Compound  Symmetry  System  Method  Bulk modulus [GPa]  measured
CoFeGa  #107  -  DFT-PBEsol  169  -
CdCl6CsIn  #149  using the CsGaCdCl6 cell parameters  DFT-PBEsol  23  -
ordered Hg0.4Zn0.6Se  #160  -  SevenNet-0 (machine-learned potential)  49  -
CoIr2Ta  #40  -  DFT-r2SCAN  321  -
ZnCl2  R-3m  -  rev-vdW-DF2  28  ZnCl2 (distorted CdI2 type): bulk modulus = 45 GPa (high-pressure form)
In3Rh2Y3Zn  #189  -  PET-OMAD-S (machine-learned potential)  90  -
Al6AsP4Sb  #21  -  DFT-PBEsol  77  -
Co4Ga3Pb  #166  -  DFT-r2SCAN  138  -
AuCu2La  #160  -  SevenNet-l3i5 (machine-learned potential)  82  -
BaO8P2Se  #12  -  MACE-MPA-0 (machine-learned potential)  66  -
Ge4Te3Se  Pm-3m  -  DFT-PBEsol  57  -
C6GeSi5  #115  using the SnSi5C6 cell parameters  PET-MAD-S 1.6 (machine-learned potential)  165  -